Calculated properties

According to r2SCAN, Ti(Hf)–H(i) in HfZrO4 (space group Pc) (polar orthorhombic phase, Hf and Zr in alternate (001) planes, charge 0, C1 symmetry, local vibrational mode: the highest of 3, mainly a stretch of O-H) has a share of the mode's kinetic energy (on the defect's H) of 0.94 and a share of the mode's kinetic energy (on an O 0.97 Å from the defect's H) of 0.06.
According to TASK on r²SCAN+rVV10 geometries, a TiN(001)/P4mm-KNbO3(001)/TiN(001) capacitor under short-circuit boundary conditions (16 cation planes thick, ending in NbO2 below and KO above, rock-salt TiN strained to fit the film, started as one domain, polarized away from the top interface) (remark: the same calculation in HSE06 missed its lab check; the electrode is strained by up to 6.0%; sensitive to the k-mesh; carriers spilled into the film in r2SCAN+rVV10, so barriers and fields reflect a pinned band edge, not the interface) has an electron barrier (interface that the polarization points away from) of -0.38 eV, an electron barrier (interface that the polarization points toward) of -0.29 eV, a hole barrier (interface that the polarization points away from) of 2.83 eV and a hole barrier (interface that the polarization points toward) of 2.73 eV.
According to r²SCAN ΔSCF on r²SCAN+rVV10 geometries, a surface Hf atom (bonded to 4 F and 4 O; 2.2 Å below the adsorbate-free surface's top heavy atom) beside intact adsorbed NH3 on fluorinated monoclinic HfO2(-111) surface (18.3 F/nm²) (surface coverage 0.76 nm⁻²) (remark: its lab check passed, but had no case like this; the surface is metastable, as it has a lower form; its calibration, in a metal, may not carry over; a bond of the surface opens; less sure for a transition metal in a compound) has a core-level Hf 4f7/2 binding energy (from the vacuum level of the adsorbate-free surface, calibrated to one measured line) of 24.88 eV.
According to HSE06, P(Si)–P(Si) in hafnon (HfSiO4) (charge +1, spin 1/2, about C1 symmetry, nucleus: O with 1 P at 1.68 Å and 2 Hf at 2.11 to 2.19 Å, 1.68 Å from the atom with the most spin) (remark: this charge is never the stable one) has a net p spin on the atom (in its PAW sphere) of 0.125 electrons.
According to rev-vdW-DF2, CH3C(O)2CC(O)O* dissociation into CH3C(O)O* and CC(O)O* on Rh(100) (remark: not checked against measurements) has a reaction energy (each species adsorbed separately) of -0.72 eV.
At the PBE0-D3(BJ)//ωB97X-D3(BJ) level, the oxidative addition of HCl to Rh(hfac)(CO) in the gas phase, giving RhH(hfac)Cl(CO) (hfac: hexafluoroacetylacetonate) (remark: the same calculation in ωB97M-V missed its lab check on activation energies) shows a transition-state enthalpy at 298 K (relative to the separated reactants, singlet path, step 2 of 2) of -82.1 kJ/mol.
According to RPBE + transition-state theory with a kT/h prefactor, an O vacancy close to the interface between Al2O3 and the cation-terminated (001) surface of In0.5Ga0.5As (5.8 Å into the amorphous Al2O3 from interface 1, the upper cation-terminated (001) face of In0.5Ga0.5As against Al2O3, total charge 0, reaction: the O vacancy + H2 → 2 H on its cations) (remark: one path at one site in one model; the H2 is bound to the site; not checked against measurements) has a log10 of the zero-point-corrected reverse rate per second (at 125 °C) of -7.6 and a log10 of the zero-point-corrected reverse rate per second (at 400 °C) of 1.0.
According to PBEsol (partly with r²SCAN force constants) + T-matrix and Boltzmann transport, Ta(Al) in AlSb (space group F-43m) (1×10^20 uncharged defects per cm³, each with 2 unpaired electrons) (remark: the same calculation in r2SCAN missed its lab check; leaves out scattering by the defect's spin or reorientation) has a lattice thermal conductivity at 300 K (free paths limited by boundaries to 20 nm) of 3.63 W/(m K), a lattice thermal conductivity at 300 K (free paths limited by boundaries to 100 nm) of 6.79 W/(m K) and a lattice thermal conductivity at 300 K (free paths limited by boundaries to 1000 nm) of 11.3 W/(m K).
At the optB88-vdW//rev-vdW-DF2 level, the reaction Ir(C2H4)2(acac)* + H* → Ir(C2H4)2* + Hacac* on Ir(100) (Hacac: acetylacetone (enol), acac: acetylacetonate) (remark: this method puts whole depositions too far uphill; a bond is so stretched that an adsorbate may be little more than its pieces) shows a reaction energy (each species adsorbed separately) of -0.98 eV.
At the rev-vdW-DF2 level, an ordered monolayer of the phosphonic acid C6H2F5O3P (R-PO(OH)2 → RPO3H* + ½ H2, R = pentafluorophenyl) on bare Ru(0001) surface (grafting density 3.97 molecules/nm², 2 per simulation cell) (remark: not checked against measurements) shows a reaction energy per molecule (from the uncoated surface and the gas, negative if favourable) of -2.56 eV, a reaction energy per area (from the uncoated surface and the gas, negative if favourable) of -10.2 eV/nm² and a work function of the uncoated surface of 5.34 eV.
At the LAK ΔSCF on r²SCAN geometries level, the nearest metal to an H on metal at an O vacancy holding one H (charge +1) in amorphous In-Ga oxide (In:Ga = 1:1) (remark: not checked against measurements; a learned potential made the glass; some sites aren't minima in HSE06; some sites include a lasting rearrangement of the glass) shows a scatter (1σ) of the core-level In 3d binding-energy shift (over 7 sites where that is In) of 0.23 eV.
According to LDA, wurtzite GaN with Lu on 33.3% of the cation sites ((0001) film at +2% biaxial strain, one quasi-random Ga32Lu16N48 cell) (remark: not checked against measurements) has a longitudinal sound speed along c at open circuit of 5.57 km/s.
According to r²SCAN with HSE06 band edges, F(As) in Ga7AlAs8 (space group F-43m) (ordered alloy, 16e site, 1 Al + 3 Ga neighbours at a mean 2.45 Å, most favourable growth conditions, Δμ_F = -5.05 eV and Δμ_As = -0.9 eV relative to the elements) (remark: not checked against measurements) has a formation energy with Fermi level at valence band top (charge +2) of 1.75 eV, a formation energy with Fermi level at valence band top (charge +1) of 2.50 eV, a formation energy with Fermi level at valence band top (charge 0) of 2.88 eV and a formation energy with Fermi level in mid gap of 2.88 eV.
According to r²SCAN+rVV10, the reaction O-H* + Ti(NMe2)4 → O-Ti(NMe2)3* + HNMe2 (first ligand exchange) on hydroxyl-terminated β-Ga2O3(010), 5.8 terminal OH and 5.8 bridging OH per nm² (surface cell area 1.37 nm²) has a Bader charge of the reacting H atom at the transition state of 0.58 e, a Bader charge of the reacting Ti atom at the transition state of 2.09 e and a Bader charge of the reacting N atom at the transition state of -1.21 e.
At the r²SCAN on r²SCAN+rVV10 geometries level, 2H-WSe2:Sb (P63/mmc, [Sb] = 3.2×10²⁰ cm⁻³, 1% of Se sites) (layered bulk, periodic dopants (q = 0), undoped r2SCAN+rVV10 cell, w/o SOC) (remark: not checked against measurements; the sampled k-points may miss some valleys) shows a Fermi level below the valence band edge (undoped host with as many holes in jellium) of 0.199 eV.
At the RPBE on r²SCAN geometries level, Na(Al) in Mo3Al (space group Pm-3n) (chemical potentials bounded by the elemental phases or spontaneous vacancy formation, competing compounds not considered) (remark: not checked against measurements) shows a solution energy (Mo-rich, Na from bulk Na) of 3.67 eV and a solution energy (Al-rich, Na from bulk Na) of 4.59 eV.
At the LAK on r²SCAN geometries level, 3C-SiC:S (F-43m, [S] = 1.5×10²¹ cm⁻³, 3.12% of C sites) (neutral dopants arranged periodically, fixed undoped r2SCAN cell, without spin-orbit interaction) (remark: not checked against measurements) shows a shift on doping of the lowest level into which the conduction band edge splits of -0.675 eV, a spectral weight of the lowest level into which the conduction band edge splits of 32 %, a shift on doping of the second-lowest level into which the conduction band edge splits of -0.051 eV and a spectral weight of the second-lowest level into which the conduction band edge splits of 66 %.
According to ωB97X-D3(BJ), gaseous PMe2(SiMe3) (name: dimethyl(trimethylsilyl)phosphine) has a zero-point energy of 5.132 eV.
At the LAK with a full core hole on r²SCAN geometries level, an O atom (neighbours In at 2.08 Å (which has 6 O), In at 2.09 Å (6 O), In at 2.14 Å (6 O)) in amorphous In-Ga-Zn oxide (In:Ga:Zn = 2:3:1) (defect-free, quenched sample 7, 1 eV broadening, energy scale calibrated to ZnO's measured peak) (remark: not checked against measurements; a learned potential made the glass) shows a peak cross-section of the O K-edge absorption (1st of 2 peaks) of 1.31 Mb and a peak cross-section of the O K-edge absorption (2nd of 2 peaks) of 0.74 Mb.
According to r2SCAN, Nb migration by the interstitial mechanism in RhSi (space group Pnma) (axes b < a < c) (remark: not checked against measurements) has a migration barrier (along [010]) of 1.17 eV, a migration barrier (in all three dimensions) of 1.57 eV, a solution energy at the highest saddle (against bulk Nb) of 4.92 eV, an energy of the true interstitial above the lowest form, where it takes a host atom's site of 0.52 eV and a migration barrier as a true interstitial, never resting on a host atom's site of 0.65 eV.
According to r²SCAN+rVV10, a gain peak (mostly the antisymmetric C-H stretch of CH3 bonded to N; the lower in wavenumber of 2 such) in the infrared difference spectrum (after less before, reacting groups only, field normal to the surface, 20 cm-1 line width) of the step SiMe3(NMe2) → SiMe3* + NMe2* on bare α-quartz SiO2(0001) surface, dangling bonds closed by siloxane bridges (1.4 nm² supercell) (remark: not checked against measurements; the product may have lower forms) has an infrared intensity gained (per cell, as that of one line of the same height) of 23 km/mol.
According to G0W0@ωB97X-D3(BJ)//ωB97X-D3(BJ), gaseous SiH(NEt2) (name: (diethylamido)hydridosilicon) has a binding energy of occupied level 1 (counted from the highest, with levels of like energy grouped) of 8.5 eV, a binding energy of occupied level 2 (counted from the highest, with levels of like energy grouped) of 9.4 eV, a binding energy of occupied level 3 (counted from the highest, with levels of like energy grouped) of 11.8 eV, a binding energy of occupied level 4 (counted from the highest, with levels of like energy grouped) of 12.6 eV, a binding energy of occupied level 5 (counted from the highest, with levels of like energy grouped) of 12.9 eV and a binding energy of occupied level 6 (counted from the highest, with levels of like energy grouped) of 13.4 eV.
At the r2SCAN level, Ge diffusion by exchange with a vacancy in MoP (space group P-6m2) (on the Mo sublattice, in a pair with one Mo vacancy) (remark: a structure wasn't relaxed in its final electronic state) shows a Bader charge of Ge (in the lowest state) of 0.65 e, a magnetic moment of Ge (in the lowest state) of 0 μB, a relaxation volume (in the lowest state) of 5.6 Å³, a shortest Ge-P distance (in the lowest state) of 2.23 Å and a shortest Ge-Mo distance (in the lowest state) of 2.43 Å.
At the harmonic transition-state theory on optB88-vdW//rev-vdW-DF2 level, the reaction SiH3Cl* → SiH2Cl* + H* on Si-terminated CoSi2(111) precovered with 2.7 Me-amd per nm² (1.49 nm² cell, Me-amd: N,N'-dimethylacetamidinate) (remark: the same calculation in rev-vdW-DF2 missed its lab check on clean surfaces' barriers; the layer has a lower arrangement that the search missed; any barrier to entering the layer is left out; DFT didn't follow the whole path) shows a log10 of the reaction probability per collision from the gas (300 °C, if the layer doesn't block it) of -0.5.
According to HSE06 ΔSCF on r²SCAN geometries, an O atom (neighbours Ga at 1.79 Å (which has 4 O), Zn at 1.92 Å (4 O), Zn at 1.97 Å (4 O); 2.52 Å from the defect) at an O vacancy holding one H (charge -1; as H on metal; the missing O was bonded to 2 Ga and 1 Zn; nearest metals Ga at 1.2 Å, Ga at 1.8 Å, Zn at 2.1 Å, Ga at 3.4 Å and Ga at 3.7 Å) in a-Ga-Zn-O (cation ratio Ga:Zn = 1:1) (remark: not checked against measurements; a learned potential made the glass; metals trap two of the electrons; without the cell's charged background, about 0.2 eV higher per unit of positive charge) has a core-level O 1s binding-energy shift (relative to its element's mean in the defect-free film) of -0.24 eV.
At the DD-r²SCAN level, C(Si)–V(Ge) in zinc-blende SiGe (ordered alloy, total magnetic moment 1 μB for q = -1 and 0 μB for q = -2) (remark: the same atoms are lower as another defect) shows a transition level above valence band (-1/-2) of 0.88 eV and a transition level below conduction band (-1/-2) of 0.22 eV.
According to ωB97M-V//ωB97X-D3(BJ) (ωB97X-V for some structures), the reactant complex of the gas-phase protolysis RuO(OH)F3 + H2O → RuO(OH)2F2 + HF (singlet) (remark: not checked against measurements) has an enthalpy at 298 K relative to the separated reactants of -40.8 kJ/mol.
At the ωB97X-D3(BJ) level, Si(CH3)3(N(CH3)2)(g) + CH3SH(g) → Si(CH3)3(SCH3)(g) + HN(CH3)2(g) shows a Si-N distance (reacting bond in the first reactant) of 1.74 Å, a Si-N Mayer bond order (reacting bond in the first reactant) of 1.07, a Hirshfeld charge on the Si in the first reactant of 0.41 e, a H-S distance (reacting bond in the second reactant) of 1.34 Å and a H-S Mayer bond order (reacting bond in the second reactant) of 0.98.
At the harmonic transition-state theory on RPBE//rev-vdW-DF2 level, the reaction C2H6* → 2 CH3* on Al-terminated Ni2Al3(10-11) shows a log10 of the forward rate constant in s⁻¹ (200 °C) of -9.9, a log10 of the forward rate constant in s⁻¹ (300 °C) of -5.9, a log10 of the forward rate constant in s⁻¹ (400 °C) of -3.1, a log10 of the backward rate constant in s⁻¹ (300 °C, per site at unit coverages) of -12.4 and a log10 of the reaction probability per collision from the gas (300 °C) of -20.5.
At the ωB97M-V/SMD//B3LYP-D4 with no outer waters level, [VO(C2HO4)(C2H2O4)(OH)(H2O)2]+ in water (distorted octahedral, singlet, ligand bound by 2 carboxyl O, protonated at carboxyl O ×3; ligand, in any protonation state: oxalate) shows a lowest Wiberg bond order from V to the ligand's carboxyl O of 0.11, a highest Wiberg bond order from V to the ligand's carboxyl O of 0.63, a Wiberg bond order from V to oxo of 2.24, a Wiberg bond order from V to hydroxide of 1.13, a lowest Wiberg bond order from V to water of 0.33 and a highest Wiberg bond order from V to water of 0.34.
At the RPBE//rev-vdW-DF2 level, the reaction CH3OH* → CH2OH* + H* on Si-terminated HfSi(210) (axes b < c < a) shows an activation barrier from the adsorbed reactant of 1.53 eV and an energy of the transition state relative to the gas-phase reactant of 0.92 eV.
At the r²SCAN on r²SCAN+rVV10 geometries level, HfS2 (P-3m1) with 11.1% of the Hf sites occupied by V (1.7×10²¹ cm⁻³) (layered bulk, periodic dopants (q = 0), undoped r2SCAN+rVV10 cell, w/o SOC) (remark: not checked against measurements; the valence band edge is ill-defined) shows a calculated mean energy of the lowest majority-spin impurity band in the gap (above the valence band edge) of 0.16 eV, a calculated bottom of the lowest majority-spin impurity band in the gap (above the valence band edge) of -0.04 eV, a calculated top of the lowest majority-spin impurity band in the gap (above the valence band edge) of 0.25 eV, a filling of the lowest majority-spin impurity band in the gap of 22 %, a share on V of the lowest majority-spin impurity band in the gap of 68 % and a share on V's neighbors of the lowest majority-spin impurity band in the gap of 16 %.